| Formula | Symmetry | Case | Theory | Electronic DOS in a window of about ±0.4 eV centered on the Fermi energy [states/eV per atom] |
|---|---|---|---|---|
| Sc3Ge4 | Cmcm | neutral Sc vacancy (7-fold site), 42-atom cell | r2SCAN+rVV10 | 0.398 |
| tetragonal TiAuAl₂ | P4/mmm, no. 123 | - | MS1 | 0.453 |
| Ti2C | I41/amd | - | LDA | 0.556 |
| Ca3Pd9B2Sn | P-3m1 | Zr substituting for Ca (12-fold site), 1 in 6 | r²SCAN | 0.331 |